DFT results

HCOOH on Co(0001)-(1×1)-H with H in fcc hollow sites (not dissociated, surface concentration 1.19E14 cm-2) was studied in r2SCAN+rVV10 (remark: at best metastable, as a reacted form is lower in r2SCAN+rVV10), where its closest-contact distance between adsorbate H and surface Co atoms not bonded to each other equals 2.77 Å, its largest-magnitude change in C-O bond length on adsorption (signed) equals -0.007 Å, its largest-magnitude change in O-H bond length on adsorption (signed) equals 0.006 Å and its largest-magnitude change in C-H bond length on adsorption (signed) equals 0.001 Å.